Relaxed structures from a DFT study of interstitial O near the interface of Al2O3 on Al0.25Ga0.75N(0001)

They can include metastable forms and reference structures, such as a clean host or a free molecule. Learned potentials proposed many of the starting structures, and made any amorphous part.

A periodic cell (Al71Ga56H4N75O80), relaxed in r2SCAN:
286
Lattice="11.4785 0 0 -0.4415 11.47 0 -0.3357 -0.4538 23.5157" pbc="T T T"
N 3.507 0.876 0.007
N 5.591 3.184 0.004
N 0.802 10.079 0.042
N 8.735 2.395 0.139
N 2.536 3.988 0.123
N 10.957 4.79 0.11
N 7.852 5.493 0.056
N 0.37 1.677 0.2
N 4.721 6.279 0.196
N 6.931 8.585 0.177
N 3.962 9.312 0.235
N 6.565 0.145 0.274
N 1.743 7.069 0.27
N 10.046 7.837 0.317
N 9.132 10.913 0.32
Al 5.218 1.452 0.665
Ga 2.195 2.167 0.724
Ga 10.485 3.002 0.747
Ga 7.361 3.718 0.673
Ga 2.57 10.595 0.722
Ga 4.331 4.454 0.758
Ga 1.226 5.244 0.805
Ga 9.577 5.995 0.804
Ga 6.546 6.757 0.774
Al 3.495 7.561 0.837
Ga 0.36 8.341 0.84
Al 5.674 9.828 0.847
Ga 10.97 11.332 0.805
Al 8.303 0.712 0.864
Ga 8.675 9.087 0.893
N 5.25 1.394 2.583
N 8.27 0.678 2.741
N 2.184 2.136 2.72
N 10.525 2.965 2.7
N 7.406 3.728 2.672
N 4.317 4.473 2.722
N 6.522 6.793 2.731
N 3.401 7.539 2.723
N 5.665 9.887 2.736
N 2.553 10.627 2.67
N 1.243 5.285 2.759
N 9.614 6.009 2.758
N 0.395 8.29 2.778
N 8.729 9.087 2.81
N 10.966 11.369 2.751
Al 3.539 0.884 3.188
Al 6.54 0.174 3.318
Ga 8.738 2.474 3.342
Ga 5.651 3.183 3.299
Ga 2.553 3.954 3.341
Ga 4.753 6.268 3.349
Ga 3.873 9.344 3.345
Ga 0.374 1.693 3.373
Ga 10.947 4.741 3.379
Ga 7.833 5.501 3.351
Al 1.685 7.033 3.365
Ga 10.071 7.801 3.376
Ga 6.955 8.574 3.4
Ga 0.817 10.098 3.386
Ga 9.181 10.886 3.389
N 3.897 0.644 5.009
N 6.608 0.153 5.22
N 0.16 1.768 5.324
N 8.726 2.491 5.305
N 5.649 3.234 5.266
N 2.518 4.006 5.303
N 10.905 4.718 5.347
N 7.805 5.555 5.307
N 4.793 6.284 5.31
N 1.657 7.035 5.266
N 10.023 7.832 5.328
N 3.847 9.311 5.296
N 0.814 10.068 5.327
N 9.199 10.829 5.342
N 6.989 8.555 5.352
O 2.549 0.864 5.575
Ga 8.33 0.671 5.922
Ga 5.341 1.445 5.917
Ga 7.397 3.761 5.918
Ga 4.31 4.491 5.901
Ga 9.588 6.04 5.923
Al 6.521 6.807 5.906
Ga 3.429 7.544 5.918
Ga 0.331 8.312 5.931
Al 8.733 9.086 5.924
Ga 5.627 9.863 5.896
Al 2.558 10.578 5.908
Ga -0.063 -0.085 5.953
Al 10.402 2.994 5.959
Ga 1.191 5.3 5.956
Ga 1.793 2.44 6.094
N 5.152 1.46 7.845
N 4.253 4.5 7.843
N 6.524 6.814 7.797
N 8.749 9.105 7.824
N 2.577 10.6 7.818
N -0.055 -0.036 7.921
N 8.283 0.713 7.886
N 10.465 2.924 7.874
N 7.421 3.711 7.876
N 1.235 5.245 7.936
N 9.605 6.023 7.868
N 3.426 7.619 7.875
N 0.339 8.322 7.886
N 5.582 9.881 7.852
N 1.997 2.292 8.012
Ga 4.754 6.305 8.421
Ga 6.958 8.626 8.435
Ga 6.495 0.192 8.5
Ga 3.366 0.935 8.471
Al 8.724 2.457 8.478
Ga 5.614 3.249 8.452
Al 2.561 4.013 8.53
Ga 10.89 4.734 8.519
Ga 7.829 5.534 8.475
Ga 1.67 7.07 8.517
Ga 10.051 7.803 8.51
Al 3.858 9.378 8.469
Ga 0.809 10.104 8.528
Ga 9.194 10.889 8.498
Al 0.283 1.7 8.586
N 4.763 6.288 10.342
N 8.763 2.473 10.361
N 5.594 3.282 10.385
N 2.649 4.005 10.425
N 7.805 5.545 10.424
N 6.932 8.707 10.373
N 3.852 9.421 10.367
N 9.207 10.891 10.447
N 6.45 0.213 10.46
N 3.354 0.905 10.458
N 0.281 1.689 10.522
N 10.867 4.706 10.491
N 1.686 7.042 10.491
N 10.056 7.768 10.458
N 0.844 10.056 10.499
Ga 7.396 3.725 10.928
Ga 1.222 5.218 10.909
Ga 5.109 1.521 11.022
Al 4.381 4.576 11.005
Ga 6.498 6.876 10.962
Ga 3.49 7.609 10.979
Ga 8.74 9.115 11.003
Al 5.589 9.915 10.991
Ga 8.268 0.687 11.07
Ga 2.074 2.24 11.065
Al 10.442 2.941 11.064
Ga 0.333 8.271 11.149
Al 2.548 10.613 11.101
Ga -0.07 -0.18 11.192
Ga 9.532 6.02 11.181
H 8.29 0.677 12.604
O 1.159 4.998 12.734
O 6.597 7.351 12.728
O 5.336 9.914 12.731
O 4.731 2.028 12.847
O 7.334 3.374 12.759
O 4.746 4.774 12.762
O 3.87 7.486 12.783
O 9.064 8.965 12.826
O 10.401 2.986 12.886
O 2.59 10.797 12.899
O 1.868 2.428 12.99
O 9 6.111 13.013
O -0.248 10.726 12.993
O 0.23 7.881 13.052
Al 5.69 3.39 13.633
Al 8.155 7.651 13.56
Al 0.514 3.566 13.675
Al 5.321 8.3 13.699
Al 8.756 2.857 13.761
Al 3.988 6.043 13.808
Al 0.834 6.382 13.794
Al 4.164 10.745 13.832
Al 3.317 2.169 13.987
Al 10.572 9.193 13.952
Al 1.143 11.159 14.184
O 8.693 1.282 14.624
O -0.365 5.36 14.608
O 2.405 6.177 14.661
O 5.551 0.405 14.818
O 4.147 3.538 14.845
Al 9.333 5.707 14.802
O 6.967 8.566 14.759
O 5.103 6.782 14.922
O 4.239 9.312 14.865
O 3.103 0.688 14.993
O 9.601 7.606 14.99
O 0.443 0.808 15.056
O 6.692 2.914 15.089
O 9.031 3.956 15.065
O 0.756 9.655 15.122
O 9.479 10.196 15.122
Al 10.171 0.449 15.258
Al 7.049 1.088 15.441
O 0.866 3.359 15.406
O 7.524 5.853 15.527
Al 8.006 9.548 15.85
Al 6.512 7.238 16.013
Al 7.501 4.14 16.189
Al -0.114 4.744 16.336
Al 4.516 0.758 16.357
Al 2.356 6.354 16.431
O 7.27 11.016 16.415
Al 0.558 1.93 16.554
Al 4.353 3.866 16.587
Al 4.032 9.033 16.556
O 2.517 8.104 16.737
O 10.314 1.281 16.783
O 9.747 5.697 16.823
Al 0.995 9.122 16.774
O 0.74 6.144 16.89
Al 9.652 7.48 16.911
O 6.152 1.345 17.043
O 7.99 8.173 16.985
O 3.816 2.27 17.13
O 5.933 4.424 17.231
O 5.314 7.951 17.222
O 3.272 5.117 17.291
O 10.812 8.784 17.299
O 3.957 10.664 17.297
O -0.205 3.41 17.55
O 8.492 3.703 17.67
Al 7.164 0.296 17.939
O 1.514 1.322 17.99
Al 9.614 2.386 17.954
O 1.578 9.811 18.361
Al 9.083 5.25 18.557
O 8.489 1.113 18.656
Al 3.272 2.235 18.812
O 9.731 7.127 18.868
Al 5.072 7.58 18.942
Al 10.276 9.202 18.978
Al 1.523 -0.084 19.099
Al 5.894 4.547 19.055
O 5.904 10.707 19.09
O 2.107 3.591 19.204
Al 2.929 5.218 19.243
O 8.682 10.023 19.196
Al 4.088 10.571 19.212
O -0.629 10.918 19.182
Al 0.281 3.363 19.334
O 4.651 5.918 19.302
O 3.749 8.73 19.261
O 1.696 6.561 19.358
O 3.403 0.527 19.468
O 10.563 2.06 19.482
O 4.791 3.189 19.524
O 10.648 4.845 19.491
Al 1.954 8.366 19.518
Al 9.85 0.388 19.559
O 7.533 5.128 19.568
Al -0.172 6.573 19.688
Al 7.111 9.6 19.715
O 6.505 8.005 19.797
O 0.131 8.428 19.945
O 1.585 -0.348 21.015
O 6.72 1.989 21.201
O 0.549 3.522 21.216
O 3.045 5.031 21.173
O 3.989 10.526 21.184
O 9.297 0.519 21.285
O 2.055 8.584 21.338
O 3.404 2.199 21.421
Al 5.232 2.849 21.408
O 5.799 4.675 21.403
Al 3.185 0.372 21.539
O 8.938 3.764 21.462
Al 7.595 5.043 21.505
O 10.828 6.285 21.454
O 7.237 9.669 21.487
O 8.025 6.836 21.595
O 4.83 7.548 21.584
O 10.019 9.187 21.599
Al 0.475 9.509 21.613
Al 10.596 4.462 21.71
Al 6.631 7.984 21.746
Al 8.338 2.032 21.757
Al 2.24 3.548 21.754
Al 4.473 5.804 21.844
Al 3.68 8.912 21.889
Al 9.633 7.452 22.006
Al 8.752 10.386 22.018
H 0.033 1.201 22.694
H 6.279 -0.356 22.767
H 1.371 6.631 22.764

A periodic cell (Al71Ga56H4N75O80), relaxed in r2SCAN:
286
Lattice="11.4785 0 0 -0.4415 11.47 0 -0.3357 -0.4538 23.5157" pbc="T T T"
N 3.503 0.88 0.009
N 5.588 3.183 0.014
N 0.8 10.082 0.042
N 8.731 2.398 0.139
N 2.533 3.993 0.123
N 10.954 4.795 0.11
N 7.85 5.495 0.059
N 0.364 1.681 0.195
N 4.719 6.282 0.2
N 6.93 8.586 0.179
N 3.962 9.314 0.235
N 6.56 0.148 0.283
N 1.743 7.074 0.272
N 10.045 7.841 0.319
N 9.129 10.915 0.319
Al 5.211 1.452 0.677
Ga 2.188 2.172 0.717
Ga 10.48 3.007 0.744
Ga 7.358 3.72 0.676
Ga 2.57 10.597 0.719
Ga 4.328 4.457 0.762
Ga 1.223 5.25 0.805
Ga 9.575 5.999 0.805
Ga 6.545 6.759 0.777
Al 3.494 7.565 0.84
Ga 0.359 8.346 0.841
Al 5.673 9.829 0.849
Ga 10.967 11.336 0.801
Al 8.301 0.715 0.865
Ga 8.674 9.089 0.896
N 5.235 1.389 2.604
N 8.27 0.68 2.741
N 2.167 2.148 2.713
N 10.518 2.974 2.697
N 7.402 3.73 2.674
N 4.313 4.476 2.725
N 6.522 6.794 2.733
N 3.402 7.546 2.726
N 5.665 9.885 2.738
N 2.555 10.633 2.664
N 10.964 11.373 2.747
N 1.241 5.295 2.76
N 9.613 6.015 2.76
N 0.396 8.299 2.781
N 8.729 9.091 2.812
Al 3.508 0.897 3.188
Al 6.541 0.17 3.319
Ga 8.734 2.476 3.342
Ga 5.646 3.185 3.303
Ga 2.547 3.963 3.343
Ga 0.362 1.702 3.36
Ga 10.947 4.748 3.38
Ga 7.833 5.502 3.354
Ga 4.753 6.272 3.353
Al 1.686 7.042 3.368
Ga 10.073 7.807 3.378
Ga 6.956 8.575 3.403
Ga 3.872 9.352 3.35
Ga 0.822 10.108 3.382
Ga 9.182 10.889 3.391
N 3.847 0.675 5.013
N 6.626 0.141 5.219
N 0.187 1.77 5.312
N 8.735 2.49 5.304
N 5.653 3.233 5.265
N 2.516 4.017 5.303
N 10.911 4.722 5.348
N 7.811 5.556 5.31
N 4.797 6.285 5.313
N 1.662 7.051 5.268
N 10.037 7.843 5.33
N 3.857 9.32 5.303
N 0.841 10.112 5.325
N 9.214 10.833 5.345
N 6.999 8.553 5.354
Ga 8.34 0.669 5.926
O 2.721 0.921 5.929
Ga 5.352 1.431 5.889
Ga 7.402 3.759 5.919
Ga 4.311 4.489 5.905
Ga 9.594 6.045 5.926
Al 6.526 6.805 5.91
Ga 3.438 7.55 5.926
Ga 0.344 8.338 5.933
Al 8.742 9.09 5.928
Ga 5.639 9.858 5.905
Al 2.575 10.578 5.944
Ga -0.052 -0.072 5.963
Al 10.411 2.993 5.956
Ga 1.193 5.316 5.96
Ga 1.782 2.467 6.114
N 5.149 1.448 7.822
N 4.25 4.495 7.845
N 6.527 6.81 7.8
N 8.752 9.105 7.827
N -0.051 -0.033 7.928
N 8.283 0.711 7.889
N 10.46 2.923 7.871
N 7.418 3.708 7.876
N 1.233 5.253 7.938
N 9.605 6.023 7.87
N 3.431 7.61 7.881
N 0.339 8.326 7.887
N 5.585 9.873 7.859
N 2.579 10.56 7.858
N 1.967 2.315 8.044
Ga 3.35 0.933 8.437
Ga 5.609 3.235 8.444
Ga 4.757 6.297 8.426
Ga 6.963 8.622 8.441
Ga 6.491 0.189 8.498
Al 8.721 2.456 8.478
Al 2.556 4.021 8.543
Ga 10.891 4.733 8.521
Ga 7.83 5.529 8.477
Ga 1.671 7.075 8.521
Ga 10.053 7.802 8.513
Al 3.866 9.362 8.49
Ga 0.809 10.1 8.546
Ga 9.196 10.889 8.504
Al 0.273 1.704 8.603
N 4.765 6.284 10.346
N 3.351 0.903 10.448
N 8.762 2.471 10.361
N 5.592 3.276 10.38
N 2.65 4.01 10.436
N 7.805 5.541 10.426
N 6.936 8.703 10.378
N 3.858 9.413 10.384
N 6.447 0.21 10.459
N 0.274 1.687 10.535
N 10.867 4.703 10.493
N 1.686 7.043 10.496
N 10.057 7.766 10.462
N 0.841 10.055 10.513
N 9.206 10.889 10.452
Ga 7.392 3.721 10.927
Ga 1.221 5.219 10.916
Ga 5.102 1.516 11.016
Al 4.383 4.573 11.008
Ga 6.5 6.873 10.966
Ga 3.491 7.603 10.988
Ga 8.742 9.113 11.007
Al 5.593 9.912 10.997
Ga 8.265 0.686 11.07
Ga 2.074 2.237 11.06
Al 10.438 2.941 11.071
Al 2.55 10.614 11.1
Ga -0.072 -0.18 11.203
Ga 9.532 6.018 11.184
Ga 0.333 8.27 11.158
H 8.286 0.675 12.605
O 1.153 4.997 12.74
O 6.597 7.347 12.733
O 5.344 9.91 12.739
O 4.73 2.026 12.846
O 7.334 3.373 12.76
O 4.749 4.772 12.765
O 3.87 7.481 12.791
O 9.065 8.965 12.83
O 10.398 2.986 12.892
O 2.593 10.8 12.901
O 1.867 2.425 12.992
O 9.001 6.111 13.017
O -0.251 10.727 13.003
O 0.23 7.881 13.06
Al 5.69 3.387 13.633
Al 8.155 7.65 13.564
Al 0.515 3.559 13.677
Al 5.321 8.296 13.704
Al 8.753 2.858 13.765
Al 3.989 6.037 13.815
Al 0.833 6.381 13.8
Al 4.167 10.741 13.832
Al 3.317 2.167 13.985
Al 10.571 9.194 13.957
Al 1.143 11.162 14.189
O 8.69 1.282 14.628
O -0.368 5.366 14.617
O 2.404 6.173 14.667
O 5.546 0.405 14.82
O 4.145 3.537 14.846
Al 9.332 5.708 14.805
O 6.965 8.564 14.764
O 5.102 6.778 14.928
O 4.238 9.31 14.868
O 3.099 0.692 14.999
O 9.598 7.607 14.995
O 0.441 0.81 15.061
O 6.691 2.914 15.091
O 9.029 3.956 15.07
O 0.757 9.657 15.128
O 9.477 10.196 15.128
Al 10.17 0.449 15.261
Al 7.046 1.087 15.443
O 0.862 3.36 15.409
O 7.524 5.853 15.532
Al 8.004 9.548 15.853
Al 6.511 7.237 16.018
Al 7.499 4.14 16.191
Al -0.117 4.745 16.34
Al 4.512 0.758 16.358
Al 2.353 6.353 16.436
O 7.266 11.015 16.418
Al 0.556 1.931 16.558
Al 4.351 3.866 16.588
Al 4.03 9.032 16.559
O 2.515 8.103 16.743
O 10.312 1.281 16.787
O 9.745 5.698 16.83
Al 0.994 9.124 16.779
O 0.74 6.141 16.901
Al 9.649 7.48 16.914
O 6.149 1.345 17.044
O 7.988 8.173 16.99
O 3.813 2.271 17.133
O 5.931 4.423 17.232
O 5.312 7.952 17.226
O 3.271 5.117 17.295
O 10.812 8.783 17.303
O 3.954 10.664 17.299
O -0.209 3.411 17.555
O 8.489 3.704 17.674
Al 7.16 0.297 17.941
O 1.511 1.325 17.996
Al 9.611 2.387 17.957
O 1.577 9.813 18.365
Al 9.08 5.251 18.562
O 8.485 1.113 18.658
Al 3.27 2.237 18.815
O 9.73 7.129 18.874
Al 5.071 7.581 18.946
Al 10.274 9.202 18.982
Al 1.52 -0.082 19.103
Al 5.892 4.547 19.055
O 5.901 10.708 19.092
O 2.105 3.592 19.209
Al 2.928 5.22 19.245
O 8.679 10.024 19.198
Al 4.086 10.572 19.214
O -0.631 10.918 19.185
Al 0.279 3.362 19.337
O 4.65 5.918 19.305
O 3.749 8.731 19.265
O 1.695 6.562 19.363
O 3.402 0.529 19.471
O 10.559 2.06 19.485
O 4.789 3.19 19.527
O 10.645 4.845 19.498
Al 1.953 8.367 19.521
Al 9.847 0.389 19.56
O 7.53 5.129 19.572
Al -0.172 6.575 19.69
Al 7.109 9.601 19.716
O 6.504 8.006 19.799
O 0.13 8.43 19.949
O 1.584 -0.345 21.017
O 6.716 1.989 21.205
O 0.547 3.522 21.219
O 3.043 5.034 21.176
O 3.987 10.529 21.186
O 9.294 0.521 21.287
O 2.054 8.586 21.341
O 3.402 2.202 21.424
Al 5.228 2.85 21.41
O 5.796 4.675 21.41
Al 3.184 0.375 21.54
O 8.935 3.765 21.464
Al 7.592 5.044 21.508
O 10.828 6.288 21.457
O 7.234 9.671 21.489
O 8.024 6.837 21.598
O 4.83 7.548 21.586
O 10.016 9.188 21.599
Al 0.473 9.511 21.613
Al 10.593 4.465 21.708
Al 6.63 7.985 21.748
Al 8.335 2.034 21.757
Al 2.238 3.551 21.754
Al 4.471 5.805 21.848
Al 3.679 8.913 21.889
Al 9.632 7.454 22.008
Al 8.749 10.387 22.017
H 0.023 1.206 22.689
H 6.27 -0.346 22.774
H 1.371 6.638 22.766

A periodic cell (Al71Ga56H4N75O80), relaxed in r2SCAN:
286
Lattice="11.4785 0 0 -0.4415 11.47 0 -0.3357 -0.4538 23.5157" pbc="T T T"
N 3.474 0.878 0.02
N 5.562 3.175 0.033
N 8.708 2.398 0.14
N 2.518 3.989 0.126
N 10.936 4.794 0.106
N 7.825 5.492 0.056
N 0.78 10.084 0.053
N 0.344 1.69 0.177
N 4.698 6.286 0.202
N 1.734 7.062 0.249
N 6.901 8.593 0.182
N 6.515 0.161 0.307
N 10.011 7.836 0.299
N 3.93 9.327 0.259
N 9.086 10.92 0.31
Al 5.157 1.456 0.726
Ga 2.168 2.17 0.733
Ga 10.459 3.006 0.741
Ga 7.334 3.717 0.679
Ga 4.309 4.46 0.768
Ga 1.208 5.244 0.801
Ga 9.552 5.994 0.796
Ga 6.525 6.761 0.776
Al 3.474 7.569 0.844
Ga 0.335 8.316 0.793
Ga 2.544 10.618 0.767
Ga 10.925 11.351 0.767
Al 8.261 0.721 0.867
Ga 8.651 9.091 0.888
Al 5.648 9.837 0.862
N 8.212 0.693 2.744
N 5.153 1.393 2.665
N 2.139 2.155 2.712
N 10.498 2.969 2.694
N 7.382 3.726 2.676
N 4.301 4.49 2.729
N 9.589 5.998 2.747
N 6.506 6.798 2.732
N 3.382 7.56 2.735
N 0.364 8.237 2.718
N 2.501 10.654 2.743
N 10.899 11.392 2.701
N 1.229 5.288 2.754
N 8.711 9.089 2.806
N 5.64 9.897 2.75
Al 6.482 0.193 3.339
Ga 8.719 2.479 3.346
Ga 5.627 3.195 3.315
Ga 2.537 3.964 3.347
Ga 7.814 5.499 3.35
Ga 0.705 10.063 3.263
Al 3.433 0.926 3.366
Ga 0.346 1.693 3.351
Ga 10.935 4.742 3.37
Ga 4.737 6.284 3.354
Al 1.667 7.031 3.36
Ga 10.046 7.786 3.363
Ga 6.937 8.579 3.397
Ga 3.844 9.368 3.353
Ga 9.127 10.899 3.38
N 0.268 9.904 5.143
N 6.508 0.199 5.244
N 3.557 1.025 5.276
N 0.278 1.751 5.307
N 8.774 2.496 5.311
N 5.679 3.278 5.273
N 2.542 3.969 5.301
N 10.922 4.719 5.336
N 7.801 5.556 5.305
N 4.786 6.327 5.314
N 1.673 7.021 5.268
N 9.986 7.796 5.317
N 3.884 9.391 5.312
N 9.053 10.863 5.33
N 6.991 8.555 5.35
O 1.298 10.928 5.393
Ga 8.246 0.712 5.931
Ga 5.261 1.525 5.927
Ga 2.1 2.165 5.937
Al 10.493 2.981 5.944
Ga 7.43 3.765 5.921
Ga 4.315 4.517 5.89
Ga 1.227 5.237 5.947
Ga 9.583 6.012 5.918
Al 6.525 6.809 5.909
Ga 3.428 7.593 5.927
Al 8.731 9.087 5.917
Ga 5.687 9.871 5.919
Ga 11.244 -0.029 5.954
Ga 0.293 8.198 5.961
Al 2.878 10.778 6.032
N 4.283 4.5 7.836
N 6.547 6.813 7.8
N 8.773 9.1 7.82
N -0.048 -0.052 7.897
N 8.299 0.718 7.895
N 5.2 1.468 7.88
N 2.074 2.224 7.925
N 10.509 2.912 7.86
N 7.458 3.714 7.878
N 1.264 5.228 7.928
N 9.632 6.018 7.866
N 3.45 7.631 7.88
N 0.374 8.311 7.891
N 5.617 9.883 7.873
N 2.652 10.622 7.883
Ga 4.773 6.301 8.419
Ga 6.988 8.619 8.447
Ga 6.526 0.201 8.525
Ga 3.431 0.956 8.544
Al 0.345 1.691 8.532
Al 8.763 2.459 8.472
Ga 5.652 3.258 8.459
Al 2.584 3.97 8.478
Ga 10.92 4.724 8.509
Ga 7.856 5.534 8.477
Ga 1.702 7.05 8.519
Ga 10.072 7.799 8.512
Al 3.903 9.369 8.511
Ga 0.845 10.108 8.5
Ga 9.205 10.885 8.502
N 4.784 6.282 10.339
N 8.792 2.473 10.356
N 5.622 3.281 10.393
N 2.668 3.984 10.392
N 7.83 5.543 10.425
N 6.96 8.699 10.382
N 3.884 9.41 10.397
N 9.232 10.885 10.446
N 6.481 0.208 10.488
N 3.39 0.902 10.504
N 0.318 1.684 10.488
N 10.892 4.7 10.482
N 1.712 7.032 10.49
N 10.081 7.764 10.457
N 0.874 10.053 10.48
Ga 7.424 3.723 10.93
Ga 1.25 5.203 10.895
Ga 5.147 1.523 11.05
Al 10.475 2.933 11.048
Al 4.396 4.568 10.994
Ga 6.519 6.866 10.966
Ga 3.512 7.595 10.991
Ga 8.767 9.11 11.006
Al 5.622 9.908 11.012
Ga 8.304 0.689 11.073
Ga 2.096 2.236 11.072
Ga 0.36 8.267 11.142
Al 2.573 10.603 11.114
Ga -0.039 -0.183 11.175
Ga 9.558 6.014 11.18
H 8.356 0.694 12.607
O 1.178 4.995 12.725
O 6.609 7.337 12.733
O 5.361 9.899 12.749
O 7.35 3.367 12.762
O 4.754 4.77 12.753
O 3.881 7.472 12.793
O 9.077 8.959 12.828
O 4.746 2.034 12.863
O 10.421 2.977 12.874
O 2.605 10.783 12.913
O 1.879 2.43 12.991
O 9.016 6.105 13.01
O 0.244 7.879 13.047
O -0.228 10.723 12.98
Al 5.701 3.398 13.634
Al 8.168 7.644 13.563
Al 0.524 3.57 13.675
Al 5.332 8.28 13.708
Al 8.777 2.847 13.751
Al 3.992 6.023 13.816
Al 0.843 6.377 13.787
Al 4.181 10.723 13.837
Al 10.585 9.195 13.948
Al 3.325 2.178 13.994
Al 1.148 11.163 14.187
O 8.688 1.281 14.63
O -0.355 5.349 14.598
O 2.408 6.173 14.664
O 5.544 0.399 14.822
O 4.142 3.562 14.844
Al 9.34 5.698 14.8
O 6.972 8.555 14.761
O 5.11 6.764 14.927
O 4.247 9.296 14.873
O 3.092 0.703 15.002
O 9.606 7.596 14.989
O 0.436 0.806 15.051
O 6.681 2.914 15.096
O 9.034 3.946 15.059
O 0.752 9.657 15.122
O 9.478 10.191 15.117
Al 10.166 0.445 15.261
Al 7.043 1.088 15.442
O 0.872 3.355 15.407
O 7.529 5.847 15.525
Al 8.006 9.544 15.849
Al 6.515 7.229 16.019
Al 7.499 4.136 16.186
Al -0.112 4.74 16.335
Al 4.507 0.757 16.358
Al 2.351 6.355 16.432
O 7.267 11.011 16.415
Al 0.556 1.927 16.552
Al 4.348 3.873 16.589
Al 4.028 9.03 16.563
O 2.511 8.104 16.738
O 10.313 1.275 16.785
O 9.748 5.689 16.819
Al 0.988 9.121 16.775
O 0.735 6.145 16.886
Al 9.651 7.471 16.909
O 6.145 1.34 17.043
O 7.989 8.167 16.985
O 3.812 2.275 17.128
O 5.928 4.429 17.233
O 5.309 7.945 17.224
O 3.264 5.119 17.296
O 10.805 8.781 17.299
O 3.945 10.663 17.298
O -0.21 3.407 17.549
O 8.486 3.701 17.668
Al 7.156 0.291 17.938
O 1.511 1.32 17.988
Al 9.609 2.384 17.951
O 1.564 9.81 18.364
Al 9.071 5.246 18.557
O 8.48 1.111 18.651
Al 3.258 2.234 18.807
O 9.719 7.119 18.864
Al 5.054 7.577 18.943
Al 10.266 9.206 18.975
Al 1.512 -0.083 19.101
Al 5.879 4.544 19.057
O 5.89 10.705 19.089
O 2.094 3.589 19.205
Al 2.915 5.217 19.247
O 8.667 10.019 19.2
Al 4.074 10.571 19.217
O -0.642 10.92 19.179
Al 0.27 3.363 19.335
O 4.635 5.916 19.31
O 3.734 8.731 19.259
O 1.68 6.561 19.361
O 3.391 0.527 19.47
O 10.554 2.059 19.481
O 4.773 3.189 19.526
O 10.636 4.841 19.492
Al 1.938 8.366 19.524
Al 9.838 0.39 19.56
O 7.518 5.122 19.57
Al -0.187 6.573 19.689
Al 7.094 9.594 19.712
O 6.483 8.002 19.801
O 0.112 8.429 19.949
O 1.569 -0.345 21.017
O 6.695 1.988 21.21
O 0.533 3.523 21.218
O 3.025 5.031 21.177
O 3.97 10.528 21.194
O 9.275 0.523 21.282
O 2.036 8.587 21.344
O 3.387 2.198 21.43
Al 5.207 2.846 21.415
O 5.775 4.672 21.413
O 10.801 6.287 21.45
O 8.917 3.763 21.463
Al 7.571 5.041 21.508
O 7.209 9.671 21.484
Al 3.166 0.372 21.553
O 7.991 6.838 21.593
O 4.801 7.555 21.595
O 9.997 9.193 21.601
Al 0.458 9.515 21.62
Al 10.576 4.462 21.706
Al 8.315 2.034 21.759
Al 2.223 3.547 21.76
Al 4.45 5.807 21.849
Al 6.601 7.988 21.751
Al 3.654 8.921 21.91
Al 9.601 7.455 21.991
Al 8.72 10.39 22.01
H 0.017 1.235 22.671
H 1.39 6.61 22.743
H 6.204 -0.315 22.797
